First-principles data

reaction Ru(dmpd)2* → Ru(CH3C(CH)CHC(CH2)CH3)(dmpd)* + H* on Ru(0001) precovered with 7.5 O per nm², 1.59 nm² cell, dmpd: 2,4-dimethylpentadienyl
functional: RPBE//rev-vdW-DF2
remark: any barrier to entering the layer is left out
transition-state level on the energy profile, with the gas-phase reactant as zero: 1.99 eV

clean GaN(10-10), C atom (bonded to 3 H and Si; one of 3 alike) of intact adsorbed SiMe3(NMe2), coverage 1.01 per nm²
functional: r2SCAN ΔSCF on r2SCAN+rVV10 geometries
remark: its lab check passed, but had no case like this; at best metastable, as a reacted form is lower
E_B(C 1s) (adsorbate-free surface E_vac = 0, calibrated to one experimental line): 289.35 eV

periodic bulk crystal of AlF3 (R-3c), etch reaction AlF3(s) + CF3COOH(g) → AlF2(CF3COO)(g) + HF(g)
functional: HSE06-D3(BJ)//r2SCAN+rVV10
remark: only r2SCAN+rVV10 has a lab check's verdict
overall reaction energy per atom removed: 2.91 eV

gas-phase protolysis Pt(CH3)2(NH2)Cp + NH3 → Pt(CH3)(NH2)2Cp + CH4
functional: PW6B95-D3(BJ)//ωB97X-D3(BJ)
remark: the same calculation in ωB97M-V missed its lab check on activation energies
H(TS) − H(separated reactants) at 298 K on the singlet (S = 0) surface: 175.3 kJ mol⁻¹

aluminum on the indium site near the interface of a-HfO2 on a-In3GaZn2O8, 0.6 Å into the amorphous In3GaZn2O8 from interface 2, at a site bonded to 6 O
functional: HISS
remark: one site in one model; shallow levels aren't counted
most stable charge state over the full E_F range of the a-In3GaZn2O8 bandgap: 0.00 e

NiSi (Pnma, #62), Pt_Ni–C_Ni pair (with C off-center), MnP type structure, 96-site supercell
functional: r2SCAN
remark: not checked against measurements; may include binding to the vacancy beside C; the interaction reaches far, so further shells and periodic images may matter; only an order of magnitude, with no vibrational entropy
log10 of the equilibrium association constant K = [XY]/([X][Y]) in dilute solution at 100 °C (pair and free-solute concentrations per host atom): 4.4
log10 of the equilibrium association constant K = [XY]/([X][Y]) in dilute solution at 400 °C (pair and free-solute concentrations per host atom): 2.6

initially bare Cu2O(111), after adsorbing 9.7 HBr per nm², 1.24 nm² cell
functional: r2SCAN+rVV10
remark: a rebuilt layer, which a real surface needn't reach
mean net atomic charge (Bader) before modification, surface Cu that gains 1 added Br neighbors: 0.43 e
final-state mean Bader charge of surface copper bonded to 1 added Br: 0.49 e
mean length of the intact back bonds to Cu, O before the modification (surface Cu bonded to 1 Br of the added atoms): 2.314 Å
mean length of the intact back bonds to Cu, O after the modification (surface Cu bonded to 1 Br of the added atoms): 2.409 Å

amorphous phase of In-Ga-Zn-O with 1:4:1 cation stoichiometry, Zn atom (neighbours O at 1.92, 2.00, 2.05 and 2.07 Å; nearest metal Ga at 2.95 Å; 2.9 Å from the defect) at interstitial H (charge +1; as a hydroxyl; nearest metals Zn at 2.5 Å, Ga at 2.6 Å, In at 2.6 Å, Ga at 2.8 Å and Ga at 2.8 Å)
functional: r2SCAN ΔSCF
remark: not checked against measurements; a learned potential made the glass; includes a lasting rearrangement of the glass; without the cell's charged background, about 0.2 eV higher per unit of positive charge
ΔBE(Zn 2p) relative to the Zn mean in the defect-free film: 0.59 eV

the reaction MoOF4* → MoOF3* + F* on Mo(110) precovered with 10.7 CO per nm², 1.12 nm² cell
functional: harmonic transition-state theory on r2SCAN+rVV10//rev-vdW-DF2
remark: the same calculation in rev-vdW-DF2 missed its lab check on clean surfaces' barriers; a ligand has nearly left the adsorbed molecule; may be too fast, as any rise to the separated fragments isn't counted
log10 of the forward rate coefficient in s⁻¹ at 200 °C: 9.1
log10 of the forward rate coefficient in s⁻¹ at 300 °C: 9.7
log10 of the forward rate coefficient in s⁻¹ at 400 °C: 10.2

pristine monoclinic HfO2(001), surface Hf atom (bonded to 5 O, and to S of the adsorbate; 0.8 Å below the adsorbate-free surface's top heavy atom) beside intact adsorbed H2S, coverage 0.95 per nm²
functional: r2SCAN+rVV10
remark: the surface is metastable, as it has a lower form; at best metastable, as a reacted form is lower
shortest Hf–O bond length: 1.98 Å
maximum Hf–O bond length: 2.31 Å
Hf–S(ads) bond length: 2.75 Å

the gas-phase oxidative addition Ru(PhEt) + HF → RuH(PhEt)F, PhEt: ethylbenzene
functional: ωB97X-D3(BJ)
Hirshfeld partial charge on Ru in the reaction product: 0.38 e

hexagonal La2O3, Hf_La-Va_O, charge -2, spin 3/2, on the O site with 4 La at a mean 2.39 Å, about C3v symmetry, nucleus: O with 5 La at 2.42 to 2.80 Å, 5.28 Å from the atom with the most spin, mean of 3 alike
functional: DD-PBE0 on HSE06 geometries
remark: the ground state is unsure
isotropic hyperfine interaction with the oxygen-17 nucleus: 0.98 MHz
¹⁷O dipolar hyperfine coupling T (A∥ = a_iso + 2T): 0.15 MHz
¹⁷O quadrupole coupling constant: 1.07 MHz
Voronoi atomic spin population ρ: -0.004 electrons